First-principles data

When selenium-site phosphorus in zinc-blende ZnSe (F$\bar{4}$3m, No. 216) (ground-state configuration in each charge state) is calculated with HSEsol (remark: not checked against measurements), the V$_{rel}$ (q = +1, E$_F$ = VBM) is 15.3 Å³, the charge-state +1 relaxation volume, Fermi level pinned to the conduction band edge is 26.0 Å³, the lowest (most negative or least positive) strain derivative of the formation energy among defect orientations, (001) biaxial tension, charge state +1, Fermi level at the valence band maximum is -94 meV/%, the (dE_f/dε_∥)_max over orientations, (001) biaxial strain, tension positive, q = +1, E$_F$ = E$_{VBM}$ is 29 meV/%, the strain sensitivity of the defect formation energy under [110] uniaxial tensile stress, signed minimum over orientations (q = +1, Fermi level at VBM) is -53 meV/% and the strain coefficient of the formation energy (tension positive) for uniaxial loading along [110] with free lateral relaxation, most positive over orientations, charge +1, Fermi level at E$_V$ is 42 meV/%.
When the reaction Sn* + DME(g) → Sn(DME)* (DME = 1,2-dimethoxyethane) at a top Sn atom (originally bonded to 6 F) on SnF4(001) (1.65 nm² cell) is calculated with ωB97M-V//r²SCAN+rVV10 (remark: not checked against measurements), the ΔE of ligand uptake is -1.30 eV.
We ran rev-vdW-DF2 on the band of the bend of CH bonded to two C and Pt (the 4th highest in wavenumber of 4 such; one mode per cell) at the reacting site after the step Pt(MeCp)Me3 → C9H15Pt* + H* (Pt(MeCp)Me3 dissociates at a C-H bond of the ring's methyl) on clean (111) surface of iridium (1.0 nm² supercell) (remark: such values missed their lab check in r2SCAN+rVV10; the product may have lower forms) and found that its harmonic normal-mode frequency is 797 cm⁻¹.
We ran PBEsol ΔSCF on r²SCAN+rVV10 geometries on a C atom (in C2H2; bonded to H and C, and to Cl of the surface) of reacted C2H2 (turned into C2H2Cl (with Cl from the slab, on Si)) on Cl-covered Si(100)-p(2×1) with all dimers doubly occupied (one Cl per dimer Si) (surface concentration Γ = 0.85 nm⁻²) (remark: not checked against measurements; other products may be lower; less sure, as electrons probably drifted into a level that the hole pulls down) and found that its C 1s CLS vs. gaseous C$_2$H$_2$ (C site bonded to H and C) is -0.74 eV.
We ran ωB97M-V//ωB97X-D3(BJ) on the gas-phase dissociative ionization e⁻ + Cu(OH)(iPr-amd) → Cu(OH) + iPr-amd⁺ (rearranged) + 2 e⁻ (iPr-amd: N,N'-diisopropylacetamidinato) (remark: not checked against measurements) and found that its thermodynamic threshold energy at 0 K is 8.27 eV.
We ran r²SCAN+rVV10 on rescaled r²SCAN geometries on carbon hopping between interstitial positions in NbSi$_2$ (niobium disilicide) (P6$_2$22, No. 180) (remark: not checked against measurements; by separate channels that join only at a higher energy) and found that its energy barrier to diffusion parallel to the (001) plane uncorrected for zero-point vibrations is 1.11 eV and its ZPE-corrected (001) in-plane migration barrier (ZPE from r2SCAN) is 1.10 eV.
When manganese diffusing by the vacancy mechanism in MoC (molybdenum monocarbide) (P$\bar{6}$m2, No. 187) (occupying the Mo lattice site, associated with a missing Mo atom) is calculated with RPBE on r²SCAN geometries (remark: not checked against measurements), the solute–vacancy binding energy (positive = attractive) is 0.10 eV.
We ran r²SCAN on a Ga atom (bonded to 5 O; 3.23 Å from the defect) at an O vacancy (charge +2; the missing O was bonded to 1 In, 1 Ga and 1 Zn; nearest metals Ga at 2.4 Å, Zn at 2.6 Å, In at 2.6 Å, Ga at 2.8 Å and Ga at 2.9 Å) in amorphous mixed oxide of indium, gallium and zinc in the atomic proportions 1:4:1 (remark: such values missed their lab check; a learned potential made the glass) and found that its C_Q(⁷¹Ga) is 12.5 MHz and its EFG tensor asymmetry is 0.52.
When an O atom (bonded to 2 In and 2 Zn; 3.32 Å from the defect) at interstitial H (charge -1; as H on metal; nearest metals In at 1.8 Å, In at 1.9 Å, Zn at 3.0 Å, In at 3.2 Å and Ga at 3.2 Å) in amorphous mixed oxide of indium, gallium and zinc in the atomic proportions 3:2:1 is calculated with LAK on r²SCAN geometries (remark: such values missed their lab check; a learned potential made the glass; usually not the lowest form at this charge; includes a lasting rearrangement of the glass), the ¹⁷O QCC (C_Q) is -2.35 MHz.
We ran RPBE-D3//r²SCAN+rVV10 on ZnEt2 adsorbed on hydroxylated monoclinic ZrO2(001), with 7.5 bridging OH per nm² (not dissociated, surface concentration 0.93E14 cm-2) (remark: not checked against measurements) and found that its E$_{ad}$ (negative values indicate attraction to the surface) is -0.93 eV.
When missing O atom near the interface of amorphous ZrO$_2$ with amorphous Al$_2$O$_3$ (at a depth of 1.9 Å in amorphous Al$_2$O$_3$ from interface 1, 3-fold coordinated by Al) is calculated with TASK (remark: one site in one model; a metastable level in HSE06; includes a wider rearrangement of the stack; not converged with the cell's size; the same calculation in HSE06 missed its lab check), the +1/0 trap level above the valence band edge of amorphous ZrO$_2$ is 3.31 eV.
When Ti(CH3)Cp2 adsorbed on Si/Ti-terminated Ti5Si3(0001) is calculated with rev-vdW-DF2 (remark: the program warned about an electronic state; an adsorbate's ring lies on the surface, and has nearly left its metal; some starts fell apart, so it may be short-lived), the net Bader charge of the adsorbate is -1.51 e, the adsorption-induced work function change at a coverage of one adsorbate per 1.44 nm² is -0.80 eV and the maximum harmonic vibrational wavenumber of the adsorbate is 3159 cm⁻¹.
When a Ga atom (bonded to 4 O; 2.89 Å from the defect) at interstitial H (charge +1; as a hydroxyl; nearest metals Zn at 2.4 Å, Zn at 2.4 Å, Zn at 2.7 Å, In at 2.8 Å and Ga at 2.9 Å) in reduced-density amorphous InGaZnO$_4$ (ρ = 5.24 g cm⁻³) is calculated with r²SCAN (remark: not checked against measurements; a learned potential made the glass; includes a lasting rearrangement of the glass; without the cell's charged background, about 0.2 eV higher per unit of positive charge; with the core hole its sign may differ), the initial-state contribution to the Ga 1s binding energy shift from the average over Ga atoms in the defect-free film is -0.06 eV and the Ga 1s binding energy shift in the initial-state approximation, relative to the same atom without the defect is 0.19 eV.
We ran detailed balance with unit sticking on optB88-vdW//rev-vdW-DF2 on CH3NCH2 adsorbed on Al/Ru-terminated RuAl(110) (remark: the same calculation in rev-vdW-DF2 missed its lab check on binding energies) and found that its log10(k$_{des}$/s⁻¹) at 200 °C is -1.0, its log10(k$_{des}$/s⁻¹) at 300 °C is 2.3 and its log10(k$_{des}$/s⁻¹) at 400 °C is 4.6.
We ran ωB97X-D3(BJ) on the product complex of the gas-phase ligand exchange Hf(N(CH3)2)4 + Si2H6 → HfH(N(CH3)2)3 + CH3N(CH3)SiH2SiH3 (singlet) and found that its ΔS with respect to the free reactants at 298 K and 1 bar is -198.8 J/(mol K), its Hf–Si distance for the extra bond between the two reactants is 2.89 Å, its MBO(Hf–Si) for the additional bond between reactants 1 and 2 is 0.24 and its sum of Hirshfeld charges on the atoms of the first reactant is 0.12 e.
When an O atom (bonded to 1 In and 2 Ga; 2.80 Å from the defect) at an O vacancy (charge 0; the missing O was bonded to 2 In and 1 Ga; nearest metals Ga at 1.5 Å, In at 1.8 Å, In at 2.3 Å, Ga at 3.4 Å and Ga at 3.4 Å) in amorphous In-Ga oxide (In:Ga = 1:2) is calculated with r²SCAN (remark: such values missed their lab check; a learned potential made the glass), the ¹⁷O QCC (C_Q) is 6.05 MHz and the EFG tensor asymmetry is 0.73.
We ran HSE06 on r²SCAN geometries on an O atom (bonded to 1 In, 1 Ga and 1 Zn; to 1 In, 1 Ga and 2 Zn without the defect; 2.04 Å from the defect) at interstitial H (charge -1; as a hydroxyl; nearest metals Zn at 2.3 Å, In at 2.5 Å, Ga at 2.8 Å, In at 3.0 Å and Zn at 3.2 Å) in amorphous mixed oxide of indium, gallium and zinc in the atomic proportions 5:1:6 (remark: such values missed their lab check; a learned potential made the glass; it may ionize in a larger cell; metals trap two of the electrons, and in HSE06 such forms are almost never as stable as charge +1; includes a lasting rearrangement of the glass) and found that its ¹⁷O QCC (C_Q) is 4.70 MHz.
When a surface Mo atom (bonded to 10 Mo, and to 2 O of the adsorbate; 0.2 Å above the adsorbate-free surface's top heavy atom) beside intact adsorbed 2,2,6,6-tetramethyl-3,5-heptanedione (enol) on bare Mo(110) (coverage 0.65 per nm²) is calculated with r²SCAN on r²SCAN+rVV10 geometries, the ground-state partial charge on Mo from Bader analysis is 0.39 e and the net Bader charge of the core-ionized molybdenum atom, core-hole charge included is -0.03 e.
When an In atom (bonded to 6 O at 2.07 to 2.38 Å) in amorphous mixed oxide of indium, gallium and zinc in the atomic proportions 10:1:1 (no defects, quench #5) is calculated with LAK on r²SCAN geometries (remark: such values missed their lab check, which had only other elements; a learned potential made the glass), the quadrupole coupling constant C_Q of ¹¹⁵In is 133 MHz.
When the protolytic elimination of HCl from RuCl2(CO)3 + CH3OH to form Ru(CH3O)Cl(CO)3 in the gas phase is calculated with ωB97X-D3(BJ), the Δ$_r$S(298 K, 1 bar) is -18.4 J/(mol K) and the reaction zero-point energy change ΔE$_{ZPE}$ is -9.7 kJ/mol.
We ran r²SCAN+rVV10 with HSE06 band edges on tellurium-site bismuth in zinc-blende ZnTe (remark: this method missed its lab check) and found that its max. stable charge state q is 1 e and its minimum stable charge state is -1 e.
We ran r²SCAN on a Ga atom (bonded to 5 O; 2.83 Å from the defect) at an O vacancy (charge +2; the missing O was bonded to 1 In and 2 Ga; nearest metals Ga at 2.2 Å, Ga at 2.4 Å, Ga at 2.8 Å, Ga at 2.8 Å and In at 2.9 Å) in amorphous In-Ga mixed oxide with a molar In-to-Ga ratio of 1:5 (remark: not checked against measurements; a learned potential made the glass; without the cell's charged background, about 0.2 eV higher per unit of positive charge; with the core hole its sign may differ) and found that its initial-state contribution to the Ga 1s binding energy shift from the average over Ga atoms in the defect-free film is -0.36 eV and its Ga 1s binding energy shift in the initial-state approximation, relative to the same atom without the defect is 0.15 eV.
We ran HSE06-D3(BJ)//r²SCAN+rVV10 on the reaction O-H* + Si2Cl6 → O-Si(SiCl3)Cl2* + HCl (first ligand exchange; SiCl3 = trichlorosilyl) on GaAs(110), outermost Ga atoms each bonded to one OH, outermost As atoms each bonded to one H (surface cell area 1.35 nm²) (remark: not checked against measurements) and found that its adsorption energy prior to reaction, negative for binding is -1.03 eV, its E(separated products) − E(separated reactants) is -1.04 eV, its reaction energy ΔE, separated reactants → adsorbed products (before desorption) is -1.27 eV and its energy cost of desorbing the gaseous product from the surface is 0.23 eV.
We ran r²SCAN+rVV10 on a neutral O atom on P's site in H-capped GaP(001)-2×2 (1.18 nm² periodic cell with one H atom on every dimer) and found that its average O–host bond length, ninth atomic layer is 1.98 Å.
When missing O atom near the interface of amorphous ZrO$_2$ with amorphous SiO$_2$ (0.3 Å into the a-ZrO$_2$ from interface 1) is calculated with HSE (remark: one site in one model; a metastable level; a lower structure may be missing; this method missed its lab check), the +2/+1 trap level above the valence band edge of amorphous ZrO$_2$ is 4.13 eV.
We ran rev-vdW-DF2 on the band of the antisymmetric Si-N stretch of N bonded to Hf and two Si (one mode per cell) at the reacting site after the step N-H* + HfBr4 → N-HfBr3* + HBr on β-Si$_3$N$_4$(0001) (NH$_2$: 6.0 nm⁻², NH: 6.0 nm⁻²) (1.5 nm² supercell) (remark: not checked against measurements; the product may have lower forms) and found that its infrared band strength per cell for out-of-plane polarisation is 47 km/mol.
We ran PBEsol ΔSCF on HSE06 geometries on a Si atom (bonded to 2 N at 1.78 to 1.82 Å and 2 C at 1.92 to 1.95 Å; 2.5 Å from the defect's centre; 1.3 Å into the 4H-SiC from the interface at the C face (000-1) of 4H-SiC) at an O vacancy (charge 0; 0.6 Å into the amorphous SiO2 from the interface at the C face (000-1) of 4H-SiC) in a stack of SiO$_2$ (nitrided) on SiC (4H polytype, polar planes) (remark: atoms' shifts narrowly missed their lab check; one small model of the interface; a lower structure may be missing; the frozen core made Si's shifts 12% too large in test molecules) and found that its Si 2p core-level shift (CLS) referenced to the same atom in the defect-free cell is 0.32 eV, its Si 2p core-level shift in the initial-state approximation, with respect to the same atom in the absence of the defect is 0.33 eV and its core-hole screening contribution to the Si 2p shift with respect to the same atom in the absence of the defect is -0.01 eV.
When an In atom (bonded to 6 O; 3.91 Å from the defect) at an O vacancy holding two H (charge 0; as two H on metals; the missing O was bonded to 3 In and 1 Ga; nearest metals In at 2.1 Å, Ga at 2.2 Å, In at 2.3 Å, In at 2.4 Å and In at 3.3 Å) in amorphous In-Ga mixed oxide with a molar In-to-Ga ratio of 3:1 is calculated with r²SCAN (remark: not checked against measurements; a learned potential made the glass; with the core hole its sign may differ), the initial-state contribution to the In 1s binding energy shift from the average over In atoms in the defect-free film is -0.09 eV and the In 1s binding energy shift in the initial-state approximation, relative to the same atom without the defect is 0.08 eV.
When an O atom (bonded to 2 In and 1 Zn; 3.20 Å from the defect) at interstitial H (charge +1; as a hydroxyl; nearest metals Zn at 2.2 Å, Zn at 2.4 Å, Zn at 2.4 Å, Zn at 2.5 Å and Zn at 3.2 Å) in amorphous In-Ga-Zn oxide (In:Ga:Zn = 2:1:3) is calculated with r²SCAN (remark: not checked against measurements; a learned potential made the glass; includes a lasting rearrangement of the glass; without the cell's charged background, about 0.2 eV higher per unit of positive charge; with the core hole its sign may differ), the initial-state contribution to the O 1s binding energy shift from the average over O atoms in the defect-free film is -0.07 eV and the O 1s binding energy shift in the initial-state approximation, relative to the same atom without the defect is 0.09 eV.
We ran r²SCAN+rVV10 on a shorted capacitor of polar (Pca21) Hf0.5Zr0.5O2 (001) between Ti-ended TiN(111) electrodes (8 cation planes thick, ordered alloy, rock-salt TiN strained to fit the film, abrupt single-domain model, polarization counted from cubic fluorite, with Hf in place of all the outermost cations at its top interface, polarized away from the top interface) (remark: not checked against measurements; the film became distorted at an interface) and found that its normalized out-of-plane polarization P/P$_{bulk}$ in the middle of the film is 93 %.
We ran r²SCAN on a Zn atom (bonded to 4 O; 3.15 Å from the defect) at an O vacancy holding one H (charge +1; as H on metal; the missing O was bonded to 5 Zn; nearest metals Zn at 2.1 Å, Zn at 2.1 Å, Zn at 2.4 Å, Zn at 2.4 Å and Zn at 2.8 Å) in amorphous Ga-Zn mixed oxide with a molar Ga-to-Zn ratio of 1:5 (remark: not checked against measurements; a learned potential made the glass; without the cell's charged background, about 0.2 eV higher per unit of positive charge; with the core hole its sign may differ) and found that its initial-state contribution to the Zn 1s binding energy shift from the average over Zn atoms in the defect-free film is 0.35 eV and its Zn 1s binding energy shift in the initial-state approximation, relative to the same atom without the defect is 0.10 eV.
We ran r²SCAN on densified a-SiO$_2$ with one extra Ga atom (in charge state +1, E$_F$ = (E$_{VBM}$ + E$_{CBM}$)/2, averaged over the most favourable site per cell) (remark: not checked against measurements; the glass is a bond-switching model) and found that its solution energy with respect to elemental bulk Ga is 1.04 eV and its E$_{sol}$ vs. isolated Ga atom is -1.80 eV.